At the RPBE ΔSCF on r2SCAN+rVV10 geometries level, a surface Cu atom (bonded to 9 Cu, and to I of the adsorbate; 0.2 Å below the adsorbate-free surface's top heavy atom) beside intact adsorbed IF5 on bare Cu(111) surface (adsorbed at a surface density of 1.14 × 10¹⁴ per cm²) (remark: its lab check passed, but had no case like this; partly dissociated, with a bond stretched by over 18%) shows a BE(Cu 2p3/2) relative to the Fermi edge with single-line experimental calibration of 933.08 eV and a Cu 2p3/2 CLS relative to the substrate component of 0.27 eV.